Calculated properties

According to DFT (LDA), triclinic SrCa3Zn2W2O12 [P1] has a mean distance from Ca to its 8 nearest neighbours of 2.476 Å.

At the DFT (PBEsol) level, orthorhombic SrCaCu3O5 [Imm2] shows a mean distance from Ca to its 8 nearest neighbours of 2.522 Å.